- hexagonal Ag2Ba4Mg (space group P63/mmc), neutral antisite magnesium on the silver sublattice, 42-atom cell, from the pure elements: PET-OMAD-S (machine-learned potential) E_f 0.3 eV
- monoclinic Be2HgSe4Zn(010) (space group Cm), 7.7 Å film: PBEsol+D3(BJ) conduction band minimum below the vacuum level 3.9 eV
- 1T-platinum disulphide, indium-for-platinum substitution, 1 in 9: vdW-DF-cx calculated energy gap between occupied and unoccupied states 0.000 eV
- monoclinic Nb4Ti (space group C2/m): N12 calculated electronic band gap 0.0 eV
- tetragonal AlAu2InPd2Ti2 (space group P-4m2), neutral antisite indium on the palladium sublattice, 32-atom cell: BEEF-vdW density of electronic states g(E) within roughly 0.4 eV on either side of the Fermi level 0.609 states/eV per atom
- cubic CaNi3O4 (space group Pm-3n): optB88-vdW density of electronic states g(E) within roughly 0.4 eV on either side of the Fermi level 0.359 states/eV per atom
- SrIn2SnO6 (space group R3), neutral In vacancy (site 2 of 2), 40-atom cell: DFT (PBEsol) total spin moment m_s of the cell 3 μ_B, highest spin magnetic moment among all atomic sites 0.254 μ_B
- monoclinic F8Sn2Zr (space group C2/m): HSE06 hybrid DFT calculated E_g (direct) 5.095 eV, hole effective mass (harmonic mean over directions) 1.045 m₀